compound  case  theory  remark  energy relative to the bulk rock salt (Fm-3m) phase and free H2O at 0 K [meV per cation]
unsupported MgO(110) film (NaCl structure, Fm-3m, 10 cation layers)  2×2 cell, with 1 H2O taken up on each face per 50 Å² cell  LDA on r2SCAN+rVV10 geometries  not checked against measurements  255.3